When the reaction Zn-O + H2O → Zn-OH + H-O of one molecule with one Zn-O bond in vitreous Zn2SiO4 (one representative bond of length 1.9 Å between the attacked Zn (bound to 4 O) and the departing O (bound to 1 Si and 2 Zn, at 113° and 119° to the bond)) is calculated with rev-vdW-DF2 on r²SCAN+rVV10 geometries (remark: barely checked against measurements; a learned potential made the glass; other bonds change too; probably about 0.2 eV too low, to judge by coupled cluster on molecules; the search is unsure in glasses with a metal; includes the molecule's move from another atom, where it may react more easily; the attacked bond doesn't fully break; a higher saddle may lie on the way), the reaction barrier measured from the molecule's most stable state beside the bond is 1.21 eV.
We ran HSE06-D3(BJ)//r²SCAN+rVV10 on the ligand transfer F* + Si(CH3)3(NMe2) → NMe2* + SiF(CH3)3, which hands NMe2 to a top Hf atom (originally bonded to 5 F and 1 O) on amorphous HfO2 film surface carrying 6.7 fluorine atoms per nm² (in-plane supercell area: 1.19 nm2) (remark: r2SCAN+rVV10 missed its lab check on barriers; one patch of a glass that a learned potential made; the surface is metastable, as it has a lower form) and found that its activation energy from the adsorbed state is 1.27 eV, its transition state energy with respect to the separated reactants is 0.12 eV, its activation energy of the reverse reaction, measured from the adsorbed products is 0.62 eV and its overall energy barrier, desorption included (largest energy rise from any state to any later state) is 1.27 eV.
We ran optB88-vdW//r²SCAN+rVV10 on the reaction BCl3 → BCl2* + Cl* on Si(100)-2×1:H, with a single H on every dimer atom (1.18 nm² periodic slab model) (remark: r2SCAN+rVV10 missed its lab check on barriers) and found that its activation barrier from the adsorbed state is 1.75 eV and its E_TS relative to the separated reactants is 1.39 eV.
When the reaction Mo(CO)6 → Mo(CO)5* + CO* (with further changes of bonds) on bare TiSi2 (C54) (001) (1.57 nm² periodic slab model) is calculated with rev-vdW-DF2//r²SCAN+rVV10 (remark: r2SCAN+rVV10 missed its lab check on barriers; includes a rearrangement of the surface; other bonds change too; the adsorbed molecule has a nearly broken bond; the slab has a lower form), the activation barrier from the adsorbed state is 0.38 eV.
When the reaction O-H* + Mo(MeCp)(CO)2(NO) → O-Mo(CO)2(NO)* + MeCpH (Mo(MeCp)(CO)2(NO) = dicarbonyl(methylcyclopentadienyl)(nitrosyl)molybdenum) on Cu2O(100) with 5.6 bridging OH per nm² (a model of copper's native oxide) (1.43 nm² cell) is calculated with HSE06-D3(BJ)//r²SCAN+rVV10 (remark: r2SCAN+rVV10 missed its lab check on barriers), the activation barrier from the adsorbed state is 1.40 eV and the E_TS relative to the separated reactants is 0.37 eV.
When the reaction Ru(tmm)(CO)3 → Ru(tmm)(CO)2* + CO (Ru(tmm)(CO)3 = tricarbonyl(trimethylenemethane)ruthenium) on dried amorphous SiO2, with strained, exposed Si and 1.4 free OH per nm² (1.45 nm² cell) is calculated with ωB97M-V//r²SCAN+rVV10 (remark: r2SCAN+rVV10 missed its lab check on barriers; a lower path may exist; one patch of a glass that a learned potential made; the slab has a lower form), the activation barrier from the adsorbed state is 1.73 eV and the E_TS relative to the separated reactants is 0.99 eV.
When the reaction Ru(EtCp)2 → C14H17Ru* + H* (by C-H scission, on the surface's metal atoms; Ru(EtCp)2 = bis(ethylcyclopentadienyl)ruthenium) at a full inhibitor layer of pivalic acid (bound by tBuCOOH → C5H9O2* + ½ H2; 3.9 per nm²) on bare TiN(100) (1.78 nm² cell) is calculated with r²SCAN+rVV10 (remark: not checked against measurements; from a constrained structure, not a true saddle; its electronic state is in doubt; the reference layer relaxed to a lower form), the activation barrier from the adsorbed state is 3.10 eV.
When the ligand transfer F* + HI → I* + HF, which hands I to a top Ga atom (originally bonded to 3 F and 2 O) on fluorinated β-Ga2O3(010), with 11.6 F per nm² (1.37 nm² cell) is calculated with RPBE//r²SCAN+rVV10 (remark: r2SCAN+rVV10 missed its lab check on barriers; a higher saddle may lie on the way; the saddle covers only a later part of the step; the saddle may be that of another motion; the surface is metastable, as it has a lower form), the transition-state energy relative to the initial state of the path is 0.14 eV and the transition state energy with respect to the separated reactants is -0.14 eV.
When the reaction Hf-O + H2O → Hf-OH + H-O of one molecule with one Hf-O bond in vitreous HfSiO4 (single site chosen for low TS energy, bond length: 2.01 Å, attacked Hf coordination: 6 O, leaving O coordination: 1 Si + 1 Hf, bond angle at that O: 103°) is calculated with PBE0-D3(BJ) on r²SCAN+rVV10 geometries (remark: barely checked against measurements; a learned potential made the glass; other bonds change too; probably about 0.2 eV too low, to judge by coupled cluster on molecules; the search is unsure in glasses with a metal; next to no barrier is left with zero-point energy; the attacked bond doesn't fully break), the reaction barrier measured from the molecule's most stable state beside the bond is 0.05 eV.
When the reaction N2H4(g) → N2H3* + H* (dissociative adsorption; N2H3 goes to the Al rest atom and H to the Al adatom) at an adatom and the nearest rest atom (bare Al and bare Al) on clean AlN(0001) with a 2×2 Al-adatom reconstruction (1.00 nm² simulation cell) is calculated with r²SCAN+rVV10 (remark: this method missed its lab check on barriers), the activation energy from the adsorbed state is 0.71 eV, the E_TS relative to separated reactants is -1.37 eV and the reverse barrier is 1.21 eV.
We ran RPBE//r²SCAN+rVV10 on the reaction Hf(NMe2)4 → Hf(NMe2)3* + NMe2* (dissociative adsorption) on clean monoclinic ZrO2(-111) (1.33 nm² simulation cell) (remark: r2SCAN+rVV10 missed its lab check on barriers; a higher saddle may lie on the way) and found that its activation energy from the adsorbed state is 1.10 eV, its E_TS relative to separated reactants is 1.10 eV and its reverse barrier is 0.68 eV.
We ran ωB97M-V//r²SCAN+rVV10 on the reaction NH3(g) + C2H5* → NH2* + C2H6(g) (exchange with a surface group; the molecule's H atom bonds to the surface group's C atom, and the rest of the molecule stays on the surface) at a surface Ga atom on otherwise hydrogen-covered GaN(0001) surface (75% H coverage of the top-layer atoms, H bonded to a neighbouring Ga, lateral cell area 1.05 nm²) (remark: not checked against measurements) and found that its activation energy from the adsorbed state is 2.03 eV, its E_TS relative to separated reactants is 0.09 eV and its reverse reaction barrier relative to the adsorbed product state is 1.19 eV.
When the reaction N-H* + Ta(NMe2)5 → N-Ta(NMe2)4* + HNMe2 (Ta(NMe2)5 = pentakis(dimethylamido)tantalum) on a-Si3N4 with 4.3 NH2/nm² and 4.3 NH/nm² (1.16 nm² periodic slab model) is calculated with HSE06-D3(BJ)//r²SCAN+rVV10 (remark: r2SCAN+rVV10 missed its lab check on barriers; its edge-sharing tetrahedra may be unusually reactive; one patch of a glass that a learned potential made; the slab has a lower form), the activation barrier from the adsorbed state is 0.64 eV and the E_TS relative to the separated reactants is -0.52 eV.
When the reaction Cl* + H* → HCl(g) (recombinative desorption) at the two atoms of one dimer (Si-Cl and Si-H) on Si(001)-2×1 with H background coverage around the reaction site and one Ge atom just beneath that site (2.36 nm² simulation cell) is calculated with HSE06-D3(BJ)//r²SCAN+rVV10 (remark: r2SCAN+rVV10 missed its lab check on barriers; no saddle was found), the ΔE‡ is 3.01 eV.
We ran r²SCAN+rVV10 on the reaction Si-Si + NH3 → Si-NH2 + H-Si of one molecule with one Si-Si bond in a-Si:H with 10 at.% H (H12Si108 model) (averaged over 3 representative bonds) (remark: barely checked against measurements; a learned potential made the glass; probably about 0.2 eV too low, to judge by coupled cluster on molecules; many such bonds gave no path; at some sites a higher saddle may lie on the way; at some sites it includes the molecule's move from another atom, where it may react more easily) and found that its reaction barrier measured from the molecule's most stable state beside the bond is 2.57 eV.
We ran r²SCAN+rVV10 on the reaction RuCpEt(CO)2 → Ru(C5H5)Et(CO)* + CO* (RuCpEt(CO)2 = dicarbonyl(cyclopentadienyl)(ethyl)ruthenium) on clean Ru(0001) (1.01 nm² periodic slab model) (remark: this method missed its lab check on barriers) and found that its activation barrier from the adsorbed state is 0.06 eV and its E_TS relative to the separated reactants is -3.17 eV.